Calculated properties

Within ωB97X-D3(BJ), gaseous WO2(OH)(OtBu) (name: (tert-butoxo)(hydroxo)dioxotungsten) is found to have a shortest centre–ligand W–O bond distance of 1.707 Å, a maximum centre-to-ligand W–O distance of 1.891 Å, a minimum bond angle θ(O–W–O) of 108 degrees and a largest ∠O–W–O of 110 degrees.

e + CHI3 → I + CHI2+ + 2e (dissociative ionization, gas phase) was studied in PBE0-D3(BJ)//ωB97X-D3(BJ), where its thermodynamic threshold (T = 0 K) equals 9.66 eV.

Within r2SCAN, an N dangling bond (backed by three Si) near the interface of Si3N4 on Si(111) (5.2 Å into the amorphous Si3N4 from interface 1, total charge +1, reaction: N-H + H on an anion → bare N + H2) (remark: one path at one site in one model; more than one step, with one saddle converged; only H's modes are counted; not checked against measurements) is found to have a ZPE correction to the forward barrier (H) of -0.248 eV, a ΔE_ZPE‡ (forward, D) of -0.176 eV, a ΔZPE‡_rev (H) of -0.041 eV, a zero-point shift of the backward barrier, ²H of -0.029 eV, a zero-point energy correction to the reaction energy, with hydrogen of -0.207 eV and a zero-point vibrational energy (ZPVE) correction to the energy of reaction, deuterium case of -0.146 eV.

Tc on the Hf site in monoclinic HfO$_{2}$ [P2$_{1}$/c, #14] (N↑ − N↓ equivalent to 1 μB at q = -4 and 0 μB at q = -5) was studied in r2SCAN (remark: one charge is never the lowest (negative U); an unsure charge correction; such energies were too low in their lab check), where its E_abs for electron photoemission to the conduction band from q = -5 (vertical) equals 1.19 eV.

Within PBEsol ΔSCF on r²SCAN+rVV10 geometries, a C atom (in a molecule with no bond to the surface; bonded to 3 H and O; one of 3 alike) of intact adsorbed SiPh(OMe)3 on amorphous SiO2 surface at a coverage of 4.1 Si-CH3 groups per nm² (at a coverage of 0.69/nm²) (remark: not checked against measurements; one small patch, and a learned potential made the glass) is found to have a core-level C 1s binding-energy shift (relative to C bonded to 3 H and O in gaseous SiPh(OMe)3) of -0.65 eV.

Within optB88-vdW//rev-vdW-DF2, the reaction Ru(chd)(CO)* → Ru(chd)* + CO* on Ru(10-11) (chd: 1,3-cyclohexadiene) (remark: this method puts whole depositions too far uphill) is found to have a reaction energy at infinite separation of the adsorbed species of 0.01 eV.

The reaction [S]* + Hf(OtBu)4 → OtBu* + [S]Hf(OtBu)3* (Hf(OtBu)4 = tetrakis(tert-butoxo)hafnium) at a full inhibitor layer of butanethiol (bound by BuSH → C4H9* + S* + ½ H2; 2.7 per nm²) on clean (110) surface of tungsten (surface cell area 1.48 nm², p = 10 Pa) was studied in transition-state theory on rev-vdW-DF2//r²SCAN+rVV10 (remark: not checked against measurements; with estimated vibrations), where its log10 k_fwd (k_fwd in s⁻¹, adsorbed reactant) at 250 °C equals -16.4.

gaseous CoFCl (name: chlorofluorocobalt) was studied in binary-encounter-Bethe (BEB) theory on Hartree-Fock orbitals with an ωB97M-V threshold (remark: not checked against measurements; Hartree-Fock's electronic state may differ from DFT's), where its total electron-impact ionization cross section Q_ion(100 eV) equals 7.07 Å², its total electron-impact ionization cross section Q_ion(200 eV) equals 6.08 Å², its total electron-impact ionization cross section Q_ion(500 eV) equals 3.91 Å² and its total electron-impact ionization cross section Q_ion(1000 eV) equals 2.48 Å².

the isolated neutral Sn–Re diatomic system (classical trajectories on the repulsive branch of the lowest potential curve found, at the stated c.m. energy) was studied in scalar-relativistic CCSD(T) (remark: not checked against measurements), where its diffusion cross section at 100 eV equals 5.66 Å².

the aqueous cleavage of the Si-N bond of Si(OH)3-NHSiH3 (a cluster model of silicon nitride) by NH2OH (by its O) (3 additional explicit water molecules, 1 M etchant, associative mechanism) was studied in LC-ωPBE-D3(BJ)/SMD//B3LYP-D4 (remark: this method missed its lab check; ωB97M-V's Si-N barriers are far below those from measured etch rates), where its activation free energy at 25 °C (largest rise from the reactants or any earlier minimum) equals 79.0 kJ/mol and its log10 of the pseudo-first-order Eyring rate constant per bond in s⁻¹ at 25 °C and 1 mol/L etchant equals -1.0.

3C-SiC (F-43m) containing 1.8×10²¹ cm⁻³ of substitutional B_Si (3.7% of the Si sublattice) (neutral dopants on a regular lattice, r2SCAN cell of the dopant-free crystal, SOC off) was studied in LAK on r²SCAN geometries (remark: the same calculation in HSE06 missed its lab check), where its computed ΔE_g (undoped host, same hole density, jellium background) equals 0.049 eV, its optical mass m_opt with the acceptors replaced by host atoms and jellium at the same hole count equals 0.718 m_e and its unscreened plasma energy of the undoped host at the same hole concentration with a jellium background equals 1.85 eV.

Within ωB97M-V//ωB97X-D3(BJ), the gas-phase dissociation FeCpH⁺ (rearranged) → FeH + Cp⁺ (remark: not checked against measurements; unsure, as CCSD(T) disagrees) is found to have a fragmentation energy at 0 K of 4.24 eV.

Within transition-state theory with Eckart tunneling on ωB97M-V//ωB97X-D3(BJ), WO2Cl2 + HI → WO2ClI + HCl (gas-phase protonolysis) (remark: this method missed its lab check on rates) is found to have a log10 rate constant (cm3 molecule-1 s-1, 100 °C, high-P limit) of -23.1, a log10 rate constant (cm3 molecule-1 s-1, 200 °C, high-P limit) of -21.0, a log10 rate constant (cm3 molecule-1 s-1, 300 °C, high-P limit) of -19.7 and a log10 rate constant (cm3 molecule-1 s-1, 400 °C, high-P limit) of -18.7.

Within HSE06, wurtzite-structure GaN containing 25 at.% calcium and 25 at.% hafnium relative to total cations (unstressed, disorder represented by a single Ga24Ca12Hf12N48 quasirandom cell) (remark: the same calculation in r2SCAN+rVV10 missed its lab check) is found to have an ε_xx^∞ (x ⊥ c) of 5.34 and an ε_∞ parallel to c of 5.48.

Within r2SCAN, Ga_Al at the (0001) I2 stacking fault in AlN [P63mc] (charge state 0) is found to have a Q_Bader(Ga), site nearest the fault plane of 1.63 e, a d_NN(Ga), site closest to fault plane of 1.945 Å, a Q_Bader(Ga), far from the fault of 1.66 e, a nearest-neighbor distance of Ga far from the fault of 1.941 Å and a defect relaxation volume away from the fault, in the bulk-like region of 1.9 Å^3.

Within a collision-limit estimate on r²SCAN-D4//PBE0-D3(BJ), the gas-phase reaction NbF4(OH) → NbF4 + OH (remark: not checked against measurements) is found to have a log10(k∞,max/s⁻¹) at 200 °C of -29.3, a log10(k∞,max/s⁻¹) at 300 °C of -21.1 and a log10(k∞,max/s⁻¹) at 400 °C of -15.3.

the gas-phase ion-pair formation e⁻ + IrMeCl2 → IrCl2⁻ + CH3⁺ + e⁻ was studied in r²SCAN-D4//ωB97X-D3(BJ) (remark: not checked against measurements), where its thermodynamic threshold (T = 0 K) equals 9.63 eV.

Within HSE06, OH on S's site in free-standing monolayer 2H-MoS2 (remark: such values missed their lab check) is found to have a (+1/0) level relative to the valence band maximum of 1.52 eV, a (+1/0) level's depth below the conduction band minimum of 0.70 eV, a (+1/0) charge transition level relative to the vacuum level of -4.86 eV, a (0/-1) level relative to the valence band maximum of 2.39 eV, a (0/-1) level's depth below the conduction band minimum of -0.16 eV and a (0/-1) charge transition level relative to the vacuum level of -3.99 eV.

Within r²SCAN+rVV10//rev-vdW-DF2, CH2CHC adsorbed on Al-terminated Al3Ti(110) (remark: the same calculation in rev-vdW-DF2 missed its lab check) is found to have a formation energy relative to CH4(g) and H2(g) of 3.75 eV.

Within LAK + Boltzmann transport with a constant mean free path, TiP-type HfP [P63/mmc] (r2SCAN structure) (remark: not checked against measurements) is found to have a Δρ_⊥/ρ_0 (orbital, averaged over three axes, Bλ = 100 T·nm) of 4.3 %, a Δρ_⊥/ρ_0 (orbital, averaged over three axes, Bλ = 1000 T·nm) of 110 %, an ordinary (orbital) longitudinal magnetoresistance averaged over three axes at a field–mean-free-path product of 100 T nm of 2.4 % and an ordinary (orbital) longitudinal magnetoresistance averaged over three axes at a field–mean-free-path product of 1000 T nm of 37 %.

Within LDA, Sc-doped polar orthorhombic Hf0.5Zr0.5O2 (Pca2₁) with Sc on 6.25% of cation sites and charge-compensating vacancies on 1.56% of O sites (zero stress, single Hf15Zr15Sc2O63 SQS, single domain, axis 1 ∥ long axis, axis 3 ∥ P (fluorite reference)) (remark: not checked against measurements) is found to have a 33 component of the piezoelectric strain tensor d of -2.6 pm/V, a 31 component of the piezoelectric strain tensor d of -0.5 pm/V, a 32 component of the piezoelectric strain tensor d of -2.4 pm/V, a 15 component of the piezoelectric strain tensor d of -1.4 pm/V, a 24 component of the piezoelectric strain tensor d of 8.8 pm/V and a clamped-film piezoelectric coefficient d33,f along c of -3.65 pm/V.

A full inhibitor layer of aniline (bound by aniline + OH* → C6H6N* + H2O) on (0001) facet of hexagonal La2O3 bearing 10.0 hydroxyl (OH) groups per square nanometer (in-plane cell area 1.20 nm², areal density of 3.3 molecules/nm²) was studied in r²SCAN+rVV10 (remark: sensitive to the site; the full layer is unfavourable at 200 °C and 100 Pa; the slab has a lower form), where its maximum pinhole diameter after loss of the most weakly bound molecule equals 2.7 Å, its covered area fraction (van der Waals spheres) equals 0.91, its diameter of the largest pinhole in the layer equals 1.4 Å and its mean top-atom height of the adsorbed molecules above the surface equals 4.2 Å.

Interstitial Ge (Ge_i) in HfZrO4 [Pc] (ordered alloy, at the energy minimum of the migration path) was studied in HSE06 (remark: a rival form or path lies close; not checked against measurements), where its relaxation volume of the defect with charge 0 equals 15.5 Å^3.

The O-vacancy pair (O_C–V_Si) in 3C-SiC [F-43m] (3C polytype, charge state -1, S = 1/2, approximately Cs symmetry) was studied in PBEsol on HSE06 geometries (remark: not a gapped ground state in this method), where its total carbon spin population equals 1.20 electrons, its total oxygen spin population equals 0.00 electrons and its total silicon spin population equals -0.20 electrons.